First-principles data

Task: estimate the r2SCAN meta-GGA result for C_O with added H near the a-HfO2/a-InGa3Zn2O8 interface (within non-crystalline InGa3Zn2O8, 1.9 Å from interface no. 1) (remark: one site in one model; one charge is only metastable; the passivant doesn't stay bonded at the defect; includes a wider rearrangement of the stack; its depth differs with its charge; the same calculation in HSE06 missed its lab check).
Answer: transition level above valence band of amorphous InGa3Zn2O8 (+5/+4) 3.63 eV

Q: What does HISS give for N_O defect near the interface between amorphous Al2O3 and the amorphous InGa3Zn2O8 beneath it (within non-crystalline InGa3Zn2O8, 0.2 Å from interface no. 1) (remark: one site in one model; a metastable level in HSE06; the glass itself may hold the carrier; includes a wider rearrangement of the stack; the same calculation in HSE06 missed its lab check)?
A: The transition level above valence band of amorphous InGa3Zn2O8 (+2/+1) is 3.01 eV.